Task: estimate the r2SCAN ΔSCF on r2SCAN+rVV10 geometries result for a surface O atom (bonded to Si, and to Hf of the adsorbate; 0.4 Å below the adsorbate-free surface's top heavy atom) beside the adsorbed product of the step O-Hf(C5H5)(NMe2)2* + H2O → O-Hf(NMe2)2(OH)* + CpH (earlier: HfCp(NMe2)3 binds at O-H and loses NMe2 as HNMe2) on α-cristobalite SiO2(101) with 4.9 single silanols per nm² (coverage 0.61 per nm²) (remark: its lab check passed, but had no case like this; the product may have lower forms).
Answer: O 1s binding energy (referenced to the vacuum level of the adsorbate-free surface, calibrated to one measured line) 536.94 eV, O 1s CLS relative to the substrate component -1.04 eV, O 1s XPS shift due to initial-state effects, measured from the substrate's own peak -0.39 eV and O 1s XPS shift due to final-state effects, measured from the substrate's own peak -0.65 eV